DFT results

| formula | space group | functional | remark | excess enthalpy over a mechanical mixture of P42/mnm BeO and P42/mnm BeTe [meV/atom] |
|---|---|---|---|---|
| Be4TeO3 | Amm2 | DFT-PBEsol | doubtful: the cell and its end members may not have kept one structure | 589.0 |